Computed values

crystal	symmetry	case	functional	remark	result
H-terminated Ge(111)	-	reaction Si2Cl6(g) + H* → SiCl3* + SiHCl3(g) (exchange with a surface group; the two bonds swap partners) at a surface Ge atom, 1.25 nm² slab cell	HSE06-D3(BJ)//r²SCAN+rVV10	not checked against measurements	adsorption energy of the reactant before it reacts (negative values mean binding) -0.51 eV; overall reaction energy, from separated reactants to separated products -0.80 eV; reaction energy from separated reactants to adsorbed products, before desorption -1.25 eV; product desorption energy 0.45 eV
alpha-Al2O3	R-3c, no. 167	Br replacing O (Br_O), net charge +1 e	r²SCAN + T-matrix	not checked against measurements; the defect's scattering is probably a little low; a charged defect's resonance can depend on the cell's size	lowest resonant phonon-scattering frequency, sharp or broad, from the scattering phase shifts 4.1 THz
α-cristobalite SiO2(101) with a single-silanol density of 4.9 nm⁻²	-	band of the Hf-O stretch of O bonded to C and Hf (2 modes per cell) at the reacting site after the step O-H* + Hf(OMe)4 → O-Hf(OMe)3* + MeOH, lateral cell size 1.6 nm²	GGA-PBEsol	not checked against measurements; the product may have lower forms; less sure, as it couples to atoms that were held; rough, from few k-points	infrared intensity per cell, sum of the two in-plane polarizations 38 km/mol
H-terminated Si(001)-(2×1) except at the reaction site	-	reaction Si4H10(g) → Si2H5* + Si2H5* (dissociative adsorption) at the two atoms of one dimer (bare Si and bare Si), 2.36 nm² slab cell	transition-state theory on HSE06-D3(BJ)//r²SCAN+rVV10 with a ωB97M-V cluster correction	r2SCAN+rVV10 missed its lab check on barriers; a lower path may exist	log10 of the surface reaction rate constant in s⁻¹, starting from the adsorbed state, at 800 °C 9.8; log10 of the surface reaction rate constant in s⁻¹, starting from the adsorbed state, at 1000 °C 10.3
gas-phase reaction MoOCl4 + PH3 → MoO(PH2)Cl3 + HCl	-	-	ωB97X-D3(BJ)	-	Mo–Cl bond distance (reacting bond, first reactant) 2.27 Å; Mayer bond order of the reacting Mo-Cl bond in the first reactant 1.09; Hirshfeld atomic charge on molybdenum in reactant 1 0.82 e; H–P bond length (reacting bond, second reactant) 1.42 Å; Mayer bond order (MBO) of the reactive H–P bond in the second reactant 0.98
pair of oxygen atoms replacing neighboring tellurium atoms on opposite faces of a free-standing 2H-phase MoTe2 monolayer	-	-	dielectric-dependent range-separated hybrid r²SCAN	such values missed their lab check	charge-state transition level (0/−1) referenced to the VBM 1.65 eV; charge-state transition level (0/−1) under the CBM 0.26 eV; position of the 0/-1 defect transition level relative to E_vac -3.75 eV
InGaZnO4 in the amorphous state	-	metal atom (of those within 4 Å) whose 1s level changes most at an O vacancy (charge +2)	LAK on r²SCAN geometries	such values missed their lab check, which had only other elements; a learned potential made the glass; some sites include a lasting rearrangement of the glass	site-averaged magnitude of C_Q for ¹¹⁵In (24 sites with In in that position) 250 MHz; smallest absolute ¹¹⁵In quadrupole coupling constant C_Q among 24 sites where the atom is In 139 MHz; largest absolute ¹¹⁵In quadrupole coupling constant C_Q among 24 sites where the atom is In 389 MHz; spread (1 s.d.) in the absolute value of the nuclear quadrupole coupling constant C_Q of ¹¹⁵In among 24 sites where the atom is indium 81 MHz; mean magnitude of the ¹¹⁵In quadrupolar coupling constant C_Q over the 9 sites coordinated by 4 O 284 MHz; mean magnitude of the ¹¹⁵In quadrupolar coupling constant C_Q over the 15 sites coordinated by 5 O 230 MHz
amorphous 2:1:3 indium-gallium-zinc oxide	-	Ga atom (bonded to 4 O; to 5 O without the defect; 2.34 Å from the defect) at an O vacancy holding one H (charge +1; as H on metal; the missing O was bonded to 1 In, 1 Ga and 2 Zn; nearest metals Zn at 1.8 Å, Zn at 1.9 Å, In at 2.2 Å, Ga at 2.3 Å and Zn at 3.4 Å)	HSE06 on r²SCAN geometries	such values missed their lab check; a learned potential made the glass	⁷¹Ga quadrupole coupling constant (C_Q) -19.6 MHz
AlH2F(ads) → AlH2(ads) + F(ads) on Al-terminated Ni2Al3(10-11)	-	-	r²SCAN+rVV10//rev-vdW-DF2	this method puts whole depositions too far uphill	ΔE_rxn (species adsorbed separately) 0.05 eV
amorphous 1:3:6 indium-gallium-zinc oxide	-	Zn atom (bonded to 4 O; 2.19 Å from the defect) at an O vacancy (charge +2; the missing O was bonded to 1 In and 3 Zn; nearest metals Zn at 2.2 Å, Zn at 2.2 Å, Zn at 2.3 Å, In at 2.4 Å and Zn at 3.0 Å)	LAK on r²SCAN geometries	such values missed their lab check; a learned potential made the glass; includes a lasting rearrangement of the glass	⁶⁷Zn NMR quadrupolar coupling parameter C_Q 21.0 MHz
the aqueous cleavage of the Si-P bond of SiH2(OH)-PH2 (a cluster model of phosphorus-doped silicon) by acid hydrolysis with H3O⁺	-	3 further explicit waters, etchant at 1 mol/L, direct path with no adduct	ωB97M-V/SMD//B3LYP-D4	this method missed its lab check; probably too high, as the hydronium must stay beside the bond	complexation free energy at 25 °C (reactant complex minus separated reactants) 36.9 kJ mol⁻¹; free energy of activation for step 1 (hydrogen transfer) relative to the separate reactants at 25 °C 80.6 kJ mol⁻¹; free energy of the intermediate before bond cleavage with respect to the isolated reactants at 25 °C 58.0 kJ mol⁻¹; Gibbs free energy change from the separated reactants to the product complex at 25 °C -35.2 kJ mol⁻¹
surface reaction SiH3N(CH3)2_ad → SiH2N(CH3)2_ad + H_ad on Si-terminated MoSi2(112) (tetragonal phase) in the presence of 14.5 coadsorbed F per nm²	-	simulation cell of 1.24 nm² in the surface plane	RPBE//rev-vdW-DF2	the surface itself rearranges; the layer has a lower arrangement that the search missed; the barrier may be too high, as the path starts above the reactants' lowest state; the layer rearranges into a higher form than its reference, and a lower one may exist; may include a further rebuilding of the surface; the reactant is unbound in this method, so this means little	E_TS − E_IS, with the adsorbed reactant as initial state 1.55 eV
ZnMgSe2	P-4m2, no. 115	Ta replacing Mg (Ta_Mg), chemically ordered alloy, elemental reservoirs (Δμ_i = 0 for all species)	rev-vdW-DF2 with HSE06 band edges	not checked against measurements	formation energy (E_F = E_g/2) 3.58 eV; most stable charge state with the Fermi level at midgap 2 e
dimerized diamond(100)-(2×1) surface with a full monolayer of H, one per dimer atom	-	etch step (*C)2CH2 + H(g) → (*C)CH3 + *C• (H• breaking the C-C back bond; once the site has reacted with 1 H2), lateral cell area of 1.01 nm²	ωB97M-V//r²SCAN+rVV10 with a CCSD(T) cluster correction	this method missed its lab check on barriers; semilocal DFT tends to lower or remove radicals' barriers	E_a from the adsorbed state 1.64 eV; transition state energy with respect to the separated reactants 1.64 eV; activation energy of the reverse reaction 1.54 eV; highest overall barrier between any state and a later state on the energy profile 1.64 eV
reaction Al(CH3)3* → Al(CH3)2* + CH3* on Al/Sc-terminated Al3Sc(111) precovered with 2.5 Me-amd per nm²	-	2.03 nm² cell, Me-amd: N,N'-dimethylacetamidinate	harmonic transition-state theory on rev-vdW-DF2	this method missed its lab check on clean surfaces' barriers; the barrier may be too high, as the path starts above the reactants' lowest state; the surface itself rearranges; the layer rearranges into a higher form than its reference, and a lower one may exist	log10 k_b (s⁻¹ per site, unit coverages) at 300 °C 3.5; decadic logarithm of the reactive sticking coefficient at 300 °C in the absence of blocking by the layer -4.1
wurtzite AlN	P63mc	C on N's site next to Ga on Al's site, charge 0, spin 1/2, about C1 symmetry, nucleus: Al with 3 N at 1.88 to 1.91 Å and 1 C at 1.94 Å, 1.94 Å from the atom with the most spin	PBEsol on HSE06 geometries	-	²⁷Al quadrupolar coupling constant 4.46 MHz; net unpaired spin inside the atomic Voronoi polyhedron 0.011 electrons
zb-GaN:Zn,Sn with Zn on 16.7% and Sn on 16.7% of cation sites	-	zero pressure, one Ga32Zn8Sn8N48 SQS	HSE06 on r²SCAN+rVV10 geometries	this method missed its lab check	calculated energy gap (counting any defect levels) 1.84 eV
β-Ga2O3	-	In replacing Ga complexed with Zn replacing Ga (In_Ga–Zn_Ga), charge 0, spin 1/2, on the Ga site with 4 O at a mean 1.84 Å and the Ga site with 6 O at a mean 2.00 Å, about Cs symmetry, nucleus: Zn with 4 O at 1.88 to 2.02 Å, part of the defect, 2.02 Å from the atom with the most spin	HSE	the isotropic part lacks core polarization	isotropic hyperfine coupling constant of ⁶⁷Zn -19.8 MHz; axial hyperfine parameter b(⁶⁷Zn) (where A∥ = a + 2b) 3.26 MHz
CdI2-type bilayer ZnCl2, parallel layers, stacking AbC AbC	-	sites labeled bottom to top, uppercase for anions and lowercase for cations	rev-vdW-DF2	not checked against measurements	spacing of the atomic planes bounding the van der Waals gap 3.083 Å; rigid-layer shear mode frequency 16.8 1/cm; rigid-layer LBM frequency 35.5 1/cm
bilayer of WSSe (Se-W-S from the bottom) on WSSe (S-W-Se from the bottom) sliding from AbA BcB to AbA CaC stacking	-	under -4% biaxial strain, stacking listed bottom to top, anions in uppercase	r²SCAN+rVV10	not checked against measurements	lattice parameter fixed to that of the isolated monolayer at the same strain 3.107 Å; magnitude of the dipole-induced potential step across an isolated WSSe layer on this lattice 0.756 V; Δ(V_vac,top − V_vac,bottom) 43.3 mV; switchable P_2D (half the absolute change in vertical dipole per area) 0.192 pC/m; E_b 22.70 meV/Å^2; sliding energy barrier 10.54 meV per unit cell
transfer of an H atom from adsorbed Mo((CH3)3CN)2(N(CH3)2)2 to the Mo(321) surface, giving Mo(CH3C(CH2)(CH3)N)((CH3)3CN)(N(CH3)2)2* + H*, with 7.8 O atoms per nm² already adsorbed	-	simulation cell of 1.67 nm² in the surface plane	harmonic transition-state theory on RPBE//rev-vdW-DF2	the layer rearranges into a higher form than its reference, and a lower one may exist; it may split as it lands; may be too fast, as any rise to the separated fragments isn't counted; the reactant is unbound in this method, so this means little	decadic logarithm of the forward rate coefficient in s⁻¹ at 200 °C 4.9; decadic logarithm of the forward rate coefficient in s⁻¹ at 300 °C 6.3; decadic logarithm of the forward rate coefficient in s⁻¹ at 400 °C 7.3
monoclinic HfO2	P21/c, no. 14	In replacing Hf complexed with Nb replacing Hf (In_Hf–Nb_Hf), μ_tot(q = 0) = 0 μB, μ_tot(q = -1) = 1 μB	r²SCAN	the host also self-traps holes; such energies were too low in their lab check	vertical emission energy for radiative hole capture at charge state -1 2.54 eV; vertical optical ionization energy, hole to the valence band, initial charge state 0 4.21 eV
HCOOH adsorbed on Ru(0001) with a precoverage of 2.9 CH2CHCH2 nm⁻²	-	simulation cell of 1.02 nm² in the surface plane	r²SCAN+rVV10//rev-vdW-DF2	the same calculation in rev-vdW-DF2 missed its lab check on clean surfaces	binding energy to the surface (negative if bound) -0.97 eV; E_ads − E_ads(clean surface), positive if weaker 0.05 eV
decomposition of WBr5* to WBr4* + Br* over silicon-terminated tetragonal WSi2(112) with preadsorbed iodine (5.6 atoms/nm²)	-	1.24 nm² surface supercell	RPBE//rev-vdW-DF2	the layer has a lower arrangement that the search missed; the surface itself rearranges; the layer rearranges into a higher form than its reference, and a lower one may exist; may include a further rebuilding of the surface; any barrier to entering the layer is left out	saddle-point energy with respect to the gaseous reactant 1.81 eV
zinc and tungsten co-doped AlN, rocksalt phase, at 12.5% and 4.17% of the cation sites, respectively	-	zero pressure, one Al40Zn6W2N48 SQS	HSE06 on r²SCAN+rVV10 geometries	the same calculation in r2SCAN+rVV10 missed its lab check	energy referenced to the wurtzite polymorph 296.8 meV per formula unit
amorphous 1:2:1 indium-gallium-zinc oxide	-	O atom (bonded to 1 In, 2 Ga and 1 Zn; 3.22 Å from the defect) at interstitial H (charge -1; as H on metal; nearest metals Ga at 1.6 Å, Ga at 2.7 Å, Ga at 2.9 Å, Zn at 3.2 Å and Zn at 3.4 Å)	HSE06 on r²SCAN geometries	such values missed their lab check; a learned potential made the glass; usually not the lowest form at this charge	¹⁷O QCC (C_Q) 1.91 MHz
a-InGaO (In:Ga = 2:1)	-	O atom (bonded to 2 In and 1 Ga; 2.59 Å from the defect) at an O vacancy with one H 4.3 Å away (charge -1; as H on metal; the missing O was bonded to 2 In and 1 Ga; the metals nearest to the vacant site are In at 1.8 Å, In at 2.0 Å, In at 2.2 Å, In at 2.3 Å and In at 3.8 Å)	LAK on r²SCAN geometries	such values missed their lab check; a learned potential made the glass; it may ionize in a larger cell; metals trap two of the electrons, and in HSE06 such forms are almost never as stable as charge +1	¹⁷O QCC (C_Q) 4.68 MHz
solid CuCl2	C2/m	etch reaction CuCl2(s) + NH3(g) → CuCl(NH2)(g) + HCl(g)	r²SCAN+rVV10	-	ΔE_rxn per atom removed (overall reaction) 2.49 eV
the gas-phase reaction Al(CH3)3 + Si(OH)3(Si(OH)3) → Al(Si(OH)3)(CH3)2 + Si(OH)3(CH3)	-	second reactant: a molecular model of an oxygen vacancy, which is an Si-Si bond; surface modeled: silica	transition-state theory with Eckart tunneling on r²SCAN-D4//ωB97X-D3(BJ)	not checked against measurements; the pair has a much lower bound form, so the molecule may stay on the site instead; another of the model's groups binds in the highest saddle, which may lie too low	base-10 logarithm of the limiting high-pressure rate constant k_∞ in cm³ molecule⁻¹ s⁻¹ at 100 °C -21.2; base-10 logarithm of the limiting high-pressure rate constant k_∞ in cm³ molecule⁻¹ s⁻¹ at 200 °C -20.3; base-10 logarithm of the limiting high-pressure rate constant k_∞ in cm³ molecule⁻¹ s⁻¹ at 300 °C -19.8; base-10 logarithm of the limiting high-pressure rate constant k_∞ in cm³ molecule⁻¹ s⁻¹ at 400 °C -19.3
gas-phase abstraction Ir(EtCp)(CO)2 + Cl → Ir(cyclo[C(CH2CH2)CHCHCHCH])(CO)2 + HCl	-	-	r²SCAN-D4//ωB97X-D3(BJ)	the same calculation in ωB97M-V missed its lab check on transition metals' reaction enthalpies	enthalpy change of the reaction at 298 K -25.2 kJ mol⁻¹
amorphous 1:3:2 indium-gallium-zinc oxide	-	O atom (of a hydroxyl; neighbours Zn at 1.95 Å (which has 5 O), In at 2.10 Å (6 O); H at 0.983 Å; 0.98 Å from the defect) at interstitial H (charge +1; as a hydroxyl; nearest metals Zn at 2.3 Å, In at 2.6 Å, Ga at 2.8 Å, Zn at 2.9 Å and Ga at 2.9 Å)	r²SCAN with a full core hole	such values missed their lab check; a learned potential made the glass; includes a lasting rearrangement of the glass	O K-edge absorption onset shift relative to the same atom without the defect 1.88 eV; E_centroid(with defect) − E_centroid(without defect) for the same atom's O K-edge absorption 0.66 eV
product complex of the gas-phase ligand exchange Mo(CH2CHCH2)Cp(CO)2 + GeH4 → MoHCp(CO)2 + GeH3CH2CHCH2	-	singlet spin state	ωB97X-D3(BJ)	-	r_Ge–C (bond formed during the reaction) 1.95 Å; Mayer bond order for the germanium–carbon bond established in the course of the reaction 1.01